LiHgPO4 in P-421m, electrons; r2SCAN with spin–orbit coupling; (S²σ/τ)_max at room temperature 2.9 ×10¹⁰ W/(m K² s); (S²σ/τ)_max at T = 600 K 8.0 ×10¹⁰ W/(m K² s); (S²σ/τ)_max at T = 900 K 14 ×10¹⁰ W/(m K² s)
CeHf7O16 in P1, electrons as charge carriers; HSE06 with spin–orbit coupling (remark: The electrons are so heavy that they may hop rather than move in bands, which the calculation assumes); (S²σ/τ)_max at room temperature 0.18 ×10¹⁰ W/(m K² s); (S²σ/τ)_max at T = 600 K 0.17 ×10¹⁰ W/(m K² s); (S²σ/τ)_max at T = 900 K 0.15 ×10¹⁰ W/(m K² s)
AuF in P21/m, hole carriers; HSE06 with spin–orbit coupling; (S²σ/τ)_max at room temperature 7.3 ×10¹⁰ W/(m K² s); (S²σ/τ)_max at T = 600 K 17 ×10¹⁰ W/(m K² s); (S²σ/τ)_max at T = 900 K 23 ×10¹⁰ W/(m K² s)
ordered Mg2Ge0.5Si0.5 in P4/mmm, electrons as charge carriers; r2SCAN with spin–orbit coupling (remark: The undoped crystal's own electrons and holes change the coefficient by 10 μV/K or more up to 10¹⁹ per cm³ at 600 K and up to 10¹⁹ at 900 K, and the second set's often at heavier doping and lower temperature too. Those values hang on the gap, and on giving electrons and holes the same relaxation time. r2SCAN usually makes a gap too narrow. HSE06 gives these bands a gap of 0.39 eV); (S²σ/τ)_max at room temperature 8.0 ×10¹⁰ W/(m K² s); (S²σ/τ)_max at T = 600 K 32 ×10¹⁰ W/(m K² s); (S²σ/τ)_max at T = 900 K 69 ×10¹⁰ W/(m K² s)
Sr3B2S6 in C2/c, hole carriers; r2SCAN with spin–orbit coupling; (S²σ/τ)_max at room temperature 14 ×10¹⁰ W/(m K² s); (S²σ/τ)_max at T = 600 K 23 ×10¹⁰ W/(m K² s); (S²σ/τ)_max at T = 900 K 30 ×10¹⁰ W/(m K² s)
Hg(NO3)I in Pnma, electrons as charge carriers; r2SCAN with spin–orbit coupling; (S²σ/τ)_max at room temperature 9.3 ×10¹⁰ W/(m K² s); (S²σ/τ)_max at T = 600 K 19 ×10¹⁰ W/(m K² s); (S²σ/τ)_max at T = 900 K 25 ×10¹⁰ W/(m K² s)
RuSi4P4 in P1, hole carriers; r2SCAN with spin–orbit coupling; (PF/τ)_max (300 K, abs(S) ≥ 100 μV/K) 13 ×10¹⁰ W/(m K² s)
La2Bi4O9 in C2, hole carriers; r2SCAN with spin–orbit coupling; (S²σ/τ)_max at room temperature 8.7 ×10¹⁰ W/(m K² s); (S²σ/τ)_max at T = 600 K 13 ×10¹⁰ W/(m K² s); (S²σ/τ)_max at T = 900 K 14 ×10¹⁰ W/(m K² s)
Cu2ZnSiSeS3 in Cm, electrons; r2SCAN with spin–orbit coupling; (S²σ/τ)_max at room temperature 5.5 ×10¹⁰ W/(m K² s); (S²σ/τ)_max at T = 600 K 23 ×10¹⁰ W/(m K² s); (S²σ/τ)_max at T = 900 K 50 ×10¹⁰ W/(m K² s)
Cu3PO4 in P-43m, hole carriers; r2SCAN with spin–orbit coupling (remark: The undoped crystal's own electrons and holes change the coefficient by 10 μV/K or more up to 10²¹ per cm³ at 300 K, up to 10²¹ at 600 K and up to 10²¹ at 900 K, and the second set's often at heavier doping and lower temperature too. Those values, of which some even have their sign reversed, hang on the overlap, and on giving electrons and holes the same relaxation time. r2SCAN can close a real gap. HSE06 gives these bands a gap of 1.15 eV); (S²σ/τ)_max at room temperature 3.4 ×10¹⁰ W/(m K² s); (S²σ/τ)_max at T = 600 K 3.3 ×10¹⁰ W/(m K² s); (S²σ/τ)_max at T = 900 K 0.47 ×10¹⁰ W/(m K² s)
Cs2CO3 in Pnma, electrons as charge carriers; r2SCAN with spin–orbit coupling; (S²σ/τ)_max at room temperature 3.2 ×10¹⁰ W/(m K² s); (S²σ/τ)_max at T = 600 K 8.8 ×10¹⁰ W/(m K² s); (S²σ/τ)_max at T = 900 K 15 ×10¹⁰ W/(m K² s)
GaAs in P42/mnm, holes; HSE06 with spin–orbit coupling; (S²σ/τ)_max at room temperature 4.4 ×10¹⁰ W/(m K² s); (S²σ/τ)_max at T = 600 K 17 ×10¹⁰ W/(m K² s); (S²σ/τ)_max at T = 900 K 38 ×10¹⁰ W/(m K² s)
tetragonal CsN3, electrons as charge carriers; r2SCAN with spin–orbit coupling; (PF/τ)_max (300 K, abs(S) ≥ 100 μV/K) 15 ×10¹⁰ W/(m K² s)
Na3BiO(OH)4·2H2O in P-1, electrons as charge carriers; r2SCAN with spin–orbit coupling; (S²σ/τ)_max at room temperature 6.1 ×10¹⁰ W/(m K² s); (S²σ/τ)_max at T = 600 K 7.4 ×10¹⁰ W/(m K² s); (S²σ/τ)_max at T = 900 K 6.8 ×10¹⁰ W/(m K² s)
SrCaZnAs2 in Cmc21, electrons as charge carriers; r2SCAN with spin–orbit coupling (remark: The undoped crystal's own electrons and holes change the coefficient by 10 μV/K or more up to 10¹⁸ per cm³ at 900 K, and the second set's often at heavier doping and lower temperature too. Those values hang on the gap, and on giving electrons and holes the same relaxation time. r2SCAN usually makes a gap too narrow. HSE06 gives these bands a gap of 1.24 eV); (S²σ/τ)_max at room temperature 4.3 ×10¹⁰ W/(m K² s); (S²σ/τ)_max at T = 600 K 13 ×10¹⁰ W/(m K² s); (S²σ/τ)_max at T = 900 K 22 ×10¹⁰ W/(m K² s)
MgTa2O6 in P42/mnm, electrons; r2SCAN with spin–orbit coupling; (S²σ/τ)_max at room temperature 16 ×10¹⁰ W/(m K² s); (S²σ/τ)_max at T = 600 K 29 ×10¹⁰ W/(m K² s); (S²σ/τ)_max at T = 900 K 38 ×10¹⁰ W/(m K² s)
ordered Sn0.125Ge0.875Te in R3m, hole carriers; HSE06 with spin–orbit coupling; (S²σ/τ)_max at room temperature 17 ×10¹⁰ W/(m K² s); (S²σ/τ)_max at T = 600 K 45 ×10¹⁰ W/(m K² s); (S²σ/τ)_max at T = 900 K 68 ×10¹⁰ W/(m K² s)
YbAuSb in P63mc, electrons as charge carriers; r2SCAN with spin–orbit coupling (remark: The undoped crystal's own electrons and holes change the coefficient by 10 μV/K or more up to 10²¹ per cm³ at 300 K, up to 10²¹ at 600 K and up to 10²¹ at 900 K, and the second set's often at heavier doping and lower temperature too. Those values hang on the overlap, and on giving electrons and holes the same relaxation time. r2SCAN can close a real gap); (S²σ/τ)_max at room temperature 21 ×10¹⁰ W/(m K² s); (S²σ/τ)_max at T = 600 K 61 ×10¹⁰ W/(m K² s); (S²σ/τ)_max at T = 900 K 97 ×10¹⁰ W/(m K² s)
In2SnSe in I-42d, hole carriers; r2SCAN with spin–orbit coupling (remark: The undoped crystal's own electrons and holes change the coefficient by 10 μV/K or more up to 10¹⁹ per cm³ at 300 K, up to 10²⁰ at 600 K and up to 10²⁰ at 900 K, and the second set's often at heavier doping and lower temperature too. Those values, of which some even have their sign reversed, hang on the gap, and on giving electrons and holes the same relaxation time. r2SCAN can close a real gap); (PF/τ)_max (300 K, abs(S) ≥ 100 μV/K) 6.1 ×10¹⁰ W/(m K² s)
hexagonal Pr(OH)3, hole carriers; r2SCAN with spin–orbit coupling; (S²σ/τ)_max at room temperature 5.1 ×10¹⁰ W/(m K² s); (S²σ/τ)_max at T = 600 K 15 ×10¹⁰ W/(m K² s); (S²σ/τ)_max at T = 900 K 24 ×10¹⁰ W/(m K² s)
SeO2 in P212121, hole carriers; HSE06 with spin–orbit coupling (remark: The holes are so heavy that they may hop rather than move in bands, which the calculation assumes); (S²σ/τ)_max at room temperature 21 ×10¹⁰ W/(m K² s); (S²σ/τ)_max at T = 600 K 35 ×10¹⁰ W/(m K² s); (S²σ/τ)_max at T = 900 K 37 ×10¹⁰ W/(m K² s)
Ba2HfSnO6 in Fm-3m, electrons as charge carriers; HSE06 with spin–orbit coupling; (S²σ/τ)_max at room temperature 7.4 ×10¹⁰ W/(m K² s); (S²σ/τ)_max at T = 600 K 24 ×10¹⁰ W/(m K² s); (S²σ/τ)_max at T = 900 K 46 ×10¹⁰ W/(m K² s)
Ag2BeSiSe4 in I-4, electrons; r2SCAN with spin–orbit coupling; (PF/τ)_max (300 K, abs(S) ≥ 100 μV/K) 1.7 ×10¹⁰ W/(m K² s); (PF/τ)_max (600 K, abs(S) ≥ 100 μV/K) 4.5 ×10¹⁰ W/(m K² s); (PF/τ)_max (900 K, abs(S) ≥ 100 μV/K) 12 ×10¹⁰ W/(m K² s)
TlBiS2 in R-3m, hole carriers; r2SCAN with spin–orbit coupling (remark: The undoped crystal's own electrons and holes change the coefficient by 10 μV/K or more up to 10¹⁸ per cm³ at 300 K, up to 10¹⁹ at 600 K and up to 10¹⁹ at 900 K, and the second set's often at heavier doping and lower temperature too. Those values, of which some even have their sign reversed, hang on the gap, and on giving electrons and holes the same relaxation time. r2SCAN usually makes a gap too narrow. HSE06 gives these bands a gap of 0.27 eV); (PF/τ)_max (300 K, abs(S) ≥ 100 μV/K) 1.3 ×10¹⁰ W/(m K² s); (PF/τ)_max (600 K, abs(S) ≥ 100 μV/K) 42 ×10¹⁰ W/(m K² s)